{"compound": "ZnO", "space_group": "P63mc", "system": "N on O's site at the perfect basal screw dislocation, Burgers vector 1/3⟨11-20⟩, line along ⟨11-20⟩, core structure: shuffle set, in the middle of a six-membered ring, one defect per 12.9 Å of line", "method": "dielectric-dependent r2SCAN hybrid on r2SCAN geometries", "remark": "the same calculation in r2SCAN missed its lab check in Si", "binding energy to the dislocation in charge state 0 (positive = attractive) [eV]": 0.65}